DFT results

Zn₄CdS₃Te₂ (space group R3m), under biaxial strain of +1.5% in the (112̄0) plane; HSE06; calculated energy band gap 1.09 eV
ordered In₀.₅Ga₀.₅Te (space group Cm); HSE06; calculated energy band gap 0.74 eV